With r2SCAN, we obtain for a free-standing 0.44 nm thick (111) film of Rh (Fm-3m) (2 atomic layers) (remark: not checked against measurements; the relaxation wasn't fully converged; magnetic here, unlike the bulk, perhaps spuriously) an E − E_bulk per atom at 0 K of 0.868 eV/atom and an energy relative to bulk, normalised to the nominal surface area (T = 0 K) of 2.22 J m⁻².

With optB88-vdW//rev-vdW-DF2, we obtain for the reaction SiHN(CH3)2* → SiN(CH3)2* + H* on Si-terminated TaSi2(10-12) (remark: the same calculation in rev-vdW-DF2 missed its lab check) an Ea from the adsorbed reactant of 0.22 eV.

Calculations on random substitution of zirconium by silicon in ZrSi2 (zirconium disilicide) (Cmcm) (2.9 per 100 lattice sites, or 9% of the Zr sites) with r2SCAN on PBEsol geometries (remark: many defects may have changed form on relaxing) yield a rough proportion of the projected density of states (PDOS) at the Fermi energy due to zirconium of 63 % and a rough proportion of the projected density of states (PDOS) at the Fermi energy due to silicon of 37 %.

With HSE06-D3(BJ), we obtain for the band of the scissor of NH2 bonded to Al (6 modes per cell) at the reacting site before the step N-H* + HfCl4 → N-HfCl3* + HCl on saturated AlN(10-10) with one Al–NH2 bond per topmost Al and one N–H bond per topmost N (0.9 nm² cell) (remark: not checked against measurements) an infrared intensity I⊥ (per cell, field perpendicular to the surface plane) of 110 km/mol.

Calculations on a germanium-for-aluminum substitution complexed with an interstitial hydrogen atom (Ge_Al–H_i) in corundum (alumina) (in its lowest form at each charge) with r2SCAN (remark: the supercell may bias an open shell's anisotropy; not checked against measurements) yield a lowest principal value of the elastic dipole tensor for q = -1, EF = E_VBM (positive = expansive) of 9.2 eV, a second-largest principal value of the elastic dipole tensor Pij at q = -1 with the Fermi level at the valence band edge (positive sign for expansion) of 25.6 eV and a largest principal value of the elastic dipole tensor in charge state -1 with the Fermi level at the VBM (positive for lattice expansion) of 25.6 eV.

Calculations on Cl2 on the bare iridium (111) surface (coverage 0.98 per nm², reacted: split into 2 × Cl (on Ir), 1 Cl-Cl bond opened) with RPBE (remark: the same calculation in r2SCAN+rVV10 missed its lab check) yield a reactive chemisorption energy, gas-phase reference (negative = exothermic) of -2.49 eV.

With r2SCAN-D4//ωB97X-D3(BJ), we obtain for dissociative attachment of an electron to the isolated 1:1 tetrahydrofuran adduct of SiF4 to give the SiF4⁻ anion and free THF (thf: tetrahydrofuran) (remark: not checked against measurements) a 0 K thermochemical threshold energy of 0.48 eV.

With PBEsol, we obtain for CsHg (P-1) (r2SCAN structure, axes a < b < c) a resistivity scaling figure of merit ρλ (constant-λ approximation, from orientation-averaged σ) of 46.3 ×10⁻¹⁶ Ω m².

With DD-r2SCAN, we obtain for a substitutional indium atom (In_C) in diamond (carbon) (in its lowest form at each charge) a relaxation volume in charge state 0 of 16.1 Å^3, a formation energy sensitivity to equibiaxial tensile strain in the (001) plane for the defect with charge 0, ∂E_form/∂ε of -843 meV/%, a dE_f/dε for uniaxial stress ∥ [110] (ε > 0 in tension, q = 0, min. over orientations) of -457 meV/% and a strain derivative of the defect formation energy for uniaxial stress along [110] (tensile strain positive), charge state 0, maximum over defect orientations of -377 meV/%.

With r2SCAN+rVV10//rev-vdW-DF2, we obtain for AlI3 on Al/Ni-terminated NiAl(110) with 12.8 preadsorbed Al atoms/nm² (0.94 nm² cell) (remark: the same calculation in rev-vdW-DF2 missed its lab check on clean surfaces; it may split as it lands) an adsorption energy difference from the bare surface (positive if weaker) of 0.41 eV.

With scalar-relativistic r2SCAN, we obtain for a two-atom system of uncharged B and W in free space (lowest electronic state found, the interaction energy over the bare nuclei's repulsion) (remark: not checked against measurements) a φ(r = 0.45 Å) of 0.0668, a φ(r = 0.5 Å) of 0.0540 and a φ(r = 0.6 Å) of 0.0364.

With r2SCAN+rVV10//rev-vdW-DF2, we obtain for CH2C(CH2)NH2* → CH2C(CH2)NH* + H* on Cu(111) (remark: the same calculation in rev-vdW-DF2 missed its lab check) an Ea from the adsorbed reactant of 1.47 eV.

With B3LYP-D4/C-PCM, we obtain for the first transition state in the aqueous cleavage of the Si-O bond of Si(OSiH3)3-OH (a cluster model of SiO2) by H2PO4⁻ (3 further explicit waters, etchant at 1 mol/L, associative path; at this point: Si-O forms) a Si–O(leaving group) distance of 1.660 Å, an absolute value of the imaginary frequency of 97 cm-1, a forming Si–O bond distance of 2.170 Å and a ∠(incoming group···central atom–leaving group) of 83 °.

With r2SCAN + Boltzmann transport with a constant mean free path, we obtain for AgLuSn (P63mc) (r2SCAN structure) (remark: not checked against measurements) an orbital MR (B ⊥ I, Bλ = 100 T nm, three-axis average) of 0.97 %, an orbital MR (B ⊥ I, Bλ = 1000 T nm, three-axis average) of 67 %, an orbital Δρ/ρ (B ∥ I, three-axis average, Bℓ = 100 T nm) of 0.13 % and an orbital Δρ/ρ (B ∥ I, three-axis average, Bℓ = 1000 T nm) of 4.9 %.

With ωB97M-V/SMD//B3LYP-D4, we obtain for the aqueous oxidation of the Ge-Si bond of Ge(SiH3)(OH)2-SiH3 (a cluster model of SiGe) by H2O2 (no further explicit waters, etchant at 1 mol/L, one-step oxidation) (remark: this method missed its lab check; B3LYP-D4 and ωB97M-V disagree, so the saddle may be misplaced; a lower path may exist; probably too high, as this functional overestimates saddles with a long O-O bond; ωB97M-V's barriers for Ge and SiGe are far above those from measured etch rates) a gas-phase electronic component of the free-energy barrier at 25 °C of 109.9 kJ mol⁻¹, a continuum solvation term of the activation Gibbs energy ΔG‡ at 25 °C of 8.2 kJ mol⁻¹, a zero-point energy contribution to the Gibbs free energy of activation at 25 °C of 1.5 kJ mol⁻¹, a thermal enthalpy correction to ΔG‡ (excluding ZPE) at 25 °C of 0.6 kJ mol⁻¹ and a −TΔS contribution to ΔG‡ at 25 °C of 39.1 kJ mol⁻¹.

Calculations on Pca2₁ ZrO2 with 3.12% Ca on cation sites, compensated by vacancies on 1.56% of O sites ((001) film at -3% biaxial strain, one quasi-random Zr31CaO63 cell) with LDA (remark: not checked against measurements) yield a mean strain-clamped static permittivity, electronic plus ionic of 23.8, an εzz^S (static, z along the film normal) of 28.4, an orientationally averaged ε∞ of 5.44, a static relative permittivity εr along the long axis a at constant strain of 19.6, an εb at fixed strain (static) of 23.6 and a static dielectric tensor component ε33 at fixed strain, with 3 along the polar axis c of 28.4.

With r2SCAN, we obtain for a freestanding 0.75-nm-thick (110)-oriented thin film of CoSi2 (cobalt disilicide) (Fm-3m) (4 atomic layers) (remark: this method missed its lab check on elements' work functions) a work function of 5.04 eV.

Calculations on a lead-for-indium substitution (Pb_In) in bixbyite indium oxide (on the 24d site with 6 O neighbours at a mean 2.19 Å) with HSE06 + a hydrogenic model with r2SCAN's band mass (remark: spin-orbit coupling matters here, and is left out; the host's gap may be too narrow; this method missed its lab check) yield an E(+/0) - E_VBM of 2.58 eV and an E_CBM - E(+/0) of 0.03 eV.

With PBEsol, we obtain for rutile TiO2 with 2 Hf for Ti in 8 formula units (one quasi-random cell, stress-free, space group P1, the ideal rutile cell's axes a ≤ b) (remark: the same calculation in PBEsol on the r2SCAN+rVV10 structure missed its lab check) an electronic contribution to the permittivity along a of 6.28, an electronic dielectric constant ε∞ along b of 6.29 and an ε∞ along c of 7.47.

Calculations on the gas-phase dissociative electron attachment e⁻ + NMe2Pr → CH2NMe2 + C2H5⁻ (parent molecule: N,N-dimethylpropylamine) with r2SCAN-D4//ωB97X-D3(BJ) (remark: not checked against measurements) yield a 0 K thermochemical threshold energy of 3.41 eV.

Calculations on C2H4 on clean monoclinic ZrO2(-111) (coverage 0.75 per nm², intact) with ωB97M-V//r2SCAN+rVV10 yield an Ead (negative values indicate attraction to the surface) of -0.65 eV.

With r2SCAN+rVV10//rev-vdW-DF2, we obtain for CH3NCCH2 adsorbed on Ru/Si-terminated CsCl-type RuSi(110) (remark: the same calculation in rev-vdW-DF2 missed its lab check) an adsorption energy, with more negative values meaning stronger binding of -2.09 eV and an energy of formation from CH4(g), NH3(g) and H2(g) of 3.61 eV.

Calculations on an O atom (bonded to 4 Zn; 3.62 Å from the defect) at an O vacancy (charge +2; the missing O was bonded to 1 In and 2 Ga; nearest metals In at 2.5 Å, Ga at 2.6 Å, Ga at 2.8 Å, Zn at 3.3 Å and Zn at 3.3 Å) in InGaZnO4 in a low-density amorphous state at 4.75 g/cm³ with r2SCAN (remark: such values missed their lab check; a learned potential made the glass) yield a ¹⁷O QCC (C_Q) of 2.82 MHz and an EFG asymmetry parameter η of 0.42.

With B3LYP-D4/C-PCM, we obtain for the first transition state (TS1) in the aqueous reaction of F⁻ with SiH2(GeH3)-GeH3 (SiGe model cluster, Si-Ge scission) (3 further explicit waters, etchant at 1 mol/L, associative path; at this point: Si-F forms) a Si–Ge(leaving group) distance of 2.458 Å, an absolute value of the imaginary frequency of 95 cm-1, a forming Si–F bond distance of 2.135 Å and a ∠(incoming group···central atom–leaving group) of 178 °.